IrRhCoNi (No. 160) was studied in HSE06 hybrid DFT, where its magnetic moment per atom equals 1.14 μ_B/atom.
the MnRuIrGe (110) surface (No. 216) (6.3 Å thick) was studied in r²SCAN+rVV10, where its magnetic moment per atom equals 0.90 μ_B/atom.
A (11-20) surface slab of LiCrSe2 (~7 Å thick ({110} of the parent cubic lattice), outermost Li replaced by Cu) was studied in DFT (PBEsol), where its magnetic moment per atom equals 0.75 μ_B/atom.
Within PBEsol+SOC, the (110) surface of Ti2VSn (P4/mmm) (4.7 Å film) is found to have a magnetic moment per atom of 0.59 μ_B/atom.
Within r2SCAN meta-GGA, ordered Fe2CoSi0.5Ge0.5 (No. 115) is found to have a magnetic moment per atom of 1.41 μ_B/atom.
the Sc3RhCo2Ge3 (010) surface (No. 38) (5.5 Å thick) was studied in HISS, where its magnetic moment per atom equals 0.37 μ_B/atom.
Within r2SCAN meta-GGA, RbRuF6 (No. 166) is found to have a magnetic moment per atom of 0.38 μ_B/atom.
Within r²SCAN+rVV10, Y2FeC2 (No. 12) is found to have a magnetic moment per atom of 0.31 μ_B/atom.
Within HSE06 hybrid DFT, Fe5Ge (P-3m1) is found to have a magnetic moment per atom of 2.30 μ_B/atom.
Mo2VSe5Te (No. 8) was studied in r²SCAN+D3(BJ), where its magnetic moment per atom equals 0.10 μ_B/atom.
Within LDA+SOC, the Cd4FeOSe4 (100) surface (No. 82) (4.5 Å thick) is found to have a magnetic moment per atom of 0.41 μ_B/atom.
A (001) film of MnGaSn (about 12 Å thick) was studied in DFT (PBEsol), where its magnetic moment per atom equals 0.76 μ_B/atom.
A (100) surface slab of TbIr2Ge2 (approx. thickness 8 Å, Pt instead of the outermost Ir) was studied in DFT (PBEsol), where its magnetic moment per atom equals 1.16 μ_B/atom.
Within MS-PBEl, CrRh2Pt3 (No. 8) is found to have a magnetic moment per atom of 0.35 μ_B/atom.
The (100) surface of CaCoNiGe2 (I-4m2) (7.9 Å film) was studied in DFT (PBEsol), where its magnetic moment per atom equals 0.00 μ_B/atom.
The (001) surface of PtNi2 (Cmcm) (9.2 Å film) was studied in HSE06 hybrid DFT (remark: doubtful: the cells may be in different spin or electronic states, so their differences needn't come from the stated change), where its magnetic moment per atom equals 0.81 μ_B/atom.